PET-MAD-S 1.6+D3(BJ) (machine-learned potential) run on ScIn2Al2N5 in No. 8 finished: volume = 13.0 Å³/atom
r2SCAN+rVV10 run on ZrMoGe in No. 62 finished: volume = 17.3 Å³/atom
r²SCAN run on Sr3Ca3SnSi2 in No. 190 finished: volume = 32.0 Å³/atom
MACE-MPA-0+D3(BJ) (machine-learned potential) run on Na2PtS2 in No. 71 finished: volume = 18.8 Å³/atom
MEAM (force field) run on Co2Al3 in No. 164 finished: volume = 13.6 Å³/atom
r2SCAN+D3(BJ)-ATM run on Zr2Ta3NbN2 in P4mm finished: volume = 15.3 Å³/atom
PET-MAD-S 1.6 (machine-learned potential) run on Rh3Cu in No. 187 finished: volume = 13.4 Å³/atom
r²SCAN run on Au2AgSn4 in No. 166 finished: volume = 24.0 Å³/atom
SevenNet-0 (machine-learned potential) run on La6SeSO6 in No. 146 finished: volume = 22.0 Å³/atom
rVV10 run on SiTe2 in No. 14 finished: volume = 33.8 Å³/atom
r²SCAN run on ordered In0.6Ga0.4Te in No. 12 finished: volume = 28.4 Å³/atom
r2SCAN-L run on Hf3Cu4SiGe in P-6 finished: volume = 15.3 Å³/atom
r²SCAN run on Ti5WGe2Si2 in No. 65 finished: volume = 15.3 Å³/atom
r2SCAN+D3(BJ) run on Pt3TeS5 in Cm finished: volume = 19.8 Å³/atom
MACE-MPA-0 (machine-learned potential) run on La4YAl3O12 in P-1 finished: volume = 12.3 Å³/atom
r2SCANh+SOC run on MgHgZn2Se3S in No. 8 finished: volume = 24.2 Å³/atom